Calculated properties

We ran RPBE on S diffusion along the Σ5 (310)[001] symmetric tilt grain boundary in fcc Ag (remark: the same calculation in r2SCAN missed its lab check; may depend on the cell's width) and found that its migration barrier of the S interstitial or interstitialcy (along [1-30]) is 0.62 eV.